Calculated properties

ordered Hf0.5Zr0.5O2 [Pc, No. 7], (Sc_Hf + F_O) complex, polar orthorhombic phase, Hf and Zr in alternate (001) planes, charge +1, spin 1/2, on the O site with 2 Hf and 1 Zr at a mean 2.11 Å, about C1 symmetry, nucleus: O with 1 Hf at 2.02 Å, 1 Zr at 2.13 Å and 1 Sc at 2.14 Å, 2.78 Å from the atom with the most spin by DD-PBE0 on HSE06 geometries (remark: a lower, rearranged state exists) => isotropic part of the ¹⁷O hyperfine tensor -4.10 MHz, uniaxial hyperfine constant b of the oxygen-17 nucleus (A∥ = a + 2b) -4.28 MHz, e²qQ/h for ¹⁷O 1.73 MHz, spin-up minus spin-down electron count in the atom's Voronoi cell 0.023 electrons
alpha-quartz SiO2 [P3221], Bi on Si's site, charge 0, spin 1/2, about C1 symmetry, nucleus: O with 2 Si at 1.59 to 1.60 Å, 2.54 Å from the atom with the most spin by PBEsol on HSE06 geometries => isotropic part of the ¹⁷O hyperfine tensor -9.25 MHz, uniaxial hyperfine constant b of the oxygen-17 nucleus (A∥ = a + 2b) -2.97 MHz, e²qQ/h for ¹⁷O -4.86 MHz, spin-up minus spin-down electron count in the atom's Voronoi cell 0.018 electrons
hafnium dioxide [Pca21, No. 29], (V_O + Mg_Hf) complex, charge +1, spin 1/2, on the O site with 3 Hf at a mean 2.10 Å, about C1 symmetry, nucleus: O with 1 Mg at 2.06 Å and 3 Hf at 2.10 to 2.21 Å, 2.86 Å from the atom with the most spin by r2SCAN on HSE06 geometries (remark: this charge is never the stable one; the electron may be partly the host's own; in a test radical the isotropic part was over 25% off the all-electron value) => isotropic part of the ¹⁷O hyperfine tensor -4.74 MHz, uniaxial hyperfine constant b of the oxygen-17 nucleus (A∥ = a + 2b) -4.69 MHz
corundum (aluminium oxide), (Zr_Al + N_O) complex, charge +1, spin 1/2, about C1 symmetry, nucleus: O with 4 Al at 1.87 to 2.00 Å, 2.73 Å from the atom with the most spin by r2SCAN on HSE06 geometries (remark: in a test radical the isotropic part was over 25% off the all-electron value) => isotropic part of the ¹⁷O hyperfine tensor -5.22 MHz, uniaxial hyperfine constant b of the oxygen-17 nucleus (A∥ = a + 2b) -3.97 MHz
monoclinic zirconium oxide [P21/c, No. 14], (H_i + Al_Zr) complex, charge -1, spin 1/2, about C1 symmetry, nucleus: O with 4 Zr at 2.16 to 2.28 Å, 2.18 Å from the atom with the most spin by HSE06 (remark: this charge is never the stable one) => isotropic part of the ¹⁷O hyperfine tensor 0.83 MHz, uniaxial hyperfine constant b of the oxygen-17 nucleus (A∥ = a + 2b) -6.18 MHz, spin-up minus spin-down electron count in the atom's Voronoi cell 0.071 electrons, net p-electron spin within the atom's projector augmented-wave sphere 0.015 electrons
anatase titania, vanadium substitutional on Ti, charge 0, spin 1/2, about Cs symmetry, nucleus: O with 1 V at 1.87 Å and 2 Ti at 1.97 to 1.98 Å, 1.87 Å from the atom with the most spin by r2SCAN on HSE06 geometries (remark: in a test radical the isotropic part was over 25% off the all-electron value) => isotropic part of the ¹⁷O hyperfine tensor 2.51 MHz, uniaxial hyperfine constant b of the oxygen-17 nucleus (A∥ = a + 2b) -3.70 MHz
rutile germanium oxide, (Ga_Ge + Ga_Ge) complex, charge 0, spin 1, about Cs symmetry, nucleus: O with 3 Ge at 1.89 to 1.90 Å, 4.9 Å from the atom with the most spin, mean of 2 alike by r2SCAN on HSE06 geometries (remark: in a test radical the isotropic part was over 25% off the all-electron value) => isotropic part of the ¹⁷O hyperfine tensor -2.82 MHz, uniaxial hyperfine constant b of the oxygen-17 nucleus (A∥ = a + 2b) -3.81 MHz
β-Ga2O3 [C2/m], Au on Ga's site, charge +1, spin 1/2, on the Ga site with 6 O at a mean 2.00 Å, about C1 symmetry, nucleus: O with 2 Ga at 1.84 to 1.93 Å and 1 Au at 2.18 Å, 2.18 Å from the atom with the most spin by PBEsol on HSE06 geometries => isotropic part of the ¹⁷O hyperfine tensor -75.1 MHz, uniaxial hyperfine constant b of the oxygen-17 nucleus (A∥ = a + 2b) -41.3 MHz, e²qQ/h for ¹⁷O 6.19 MHz, spin-up minus spin-down electron count in the atom's Voronoi cell 0.261 electrons
rock-salt magnesia, (V_Mg + Na_Mg) complex, charge +1, spin 2, about C2v symmetry, nucleus: O with 4 Mg at 2.02 to 2.21 Å and 1 Na at 2.25 Å, with the most spin, mean of 2 alike by PBEsol on HSE06 geometries => isotropic part of the ¹⁷O hyperfine tensor -5.91 MHz, uniaxial hyperfine constant b of the oxygen-17 nucleus (A∥ = a + 2b) -16.4 MHz, e²qQ/h for ¹⁷O -8.09 MHz, spin-up minus spin-down electron count in the atom's Voronoi cell 0.581 electrons
cubic yttrium(III) oxide [Ia-3, No. 206], point defect Hf_Y, charge 0, spin 1/2, on the Y site with 6 O at a mean 2.28 Å, about C1 symmetry, nucleus: O with 4 Y at 2.21 to 2.29 Å, 4.47 Å from the atom with the most spin by PBEsol on HSE06 geometries => isotropic part of the ¹⁷O hyperfine tensor -12.5 MHz, uniaxial hyperfine constant b of the oxygen-17 nucleus (A∥ = a + 2b) -2.91 MHz, spin-up minus spin-down electron count in the atom's Voronoi cell 0.058 electrons
hafnium orthosilicate [I41/amd, No. 141], (Si_Hf + P_Si) complex, charge 0, spin 1/2, about C1 symmetry, nucleus: O with 1 Si at 1.59 Å and 1 Hf at 2.09 Å, 2.69 Å from the atom with the most spin by DD-PBE0 on HSE06 geometries => isotropic part of the ¹⁷O hyperfine tensor -55.5 MHz, uniaxial hyperfine constant b of the oxygen-17 nucleus (A∥ = a + 2b) -5.01 MHz, e²qQ/h for ¹⁷O -2.63 MHz, spin-up minus spin-down electron count in the atom's Voronoi cell 0.049 electrons
tetragonal strontium titanium oxide [I4/mcm, No. 140], point defect Pd_Ti, charge -1, spin 1/2, about C1 symmetry, nucleus: O with 1 Ti at 1.93 Å, 1 Pd at 2.00 Å and 4 Sr at 2.65 to 2.83 Å, 2.0 Å from the atom with the most spin by HSE06 (remark: some of the distortion may be the host's own) => isotropic part of the ¹⁷O hyperfine tensor -19.9 MHz, uniaxial hyperfine constant b of the oxygen-17 nucleus (A∥ = a + 2b) -3.78 MHz, e²qQ/h for ¹⁷O -5.86 MHz, ηQ 0.02, spin-up minus spin-down electron count in the atom's Voronoi cell 0.019 electrons, integrated s spin density inside the atomic PAW sphere 0.002 electrons